## Si5Ge3C2 in Cm, at 12 GPa
AM05 results
average DOS within approximately ±0.2 eV of the Fermi level: 0.087 states/eV per atom

## HgZrF₆ in P3̄1c, #163
SevenNet-l3i5 (machine-learned potential) results
lowest zone-centre optic mode frequency (negative when imaginary): 44.19 cm-1

## Al₃P₂As in C2/m, #12, C2/m-ordered
HSE06 results
remark: doubtful: it includes the strain energy of another functional's geometry
E_form: -0.3 eV atom⁻¹

## Sc₂V₂O₇ in C2/m, #12, ferromagnetic
PBEsol results
highest spin magnetic moment among all atomic sites: 0.960 μB

## TlRhS₂ in R3m, #160
r²SCAN results
volume per atom: 20 Å³ per atom

## ordered As₂S₀.₅Se₂.₅ in C2/m, #12
HSE06 results
remark: doubtful: it includes the strain energy of another functional's geometry
E_form: 0.0 eV atom⁻¹

## C₁₀Br₈N₂ in P2₁/c, #14, at p = 2 GPa
HSE06+D3(BJ) results
theoretical band gap Eg: 3.3 eV

## TaW₆Co in P4/mmm, #123, same cell size and shape as TaW₆Mo
BLYP results
total magnetic moment per atom: 0.2 Bohr magnetons per atom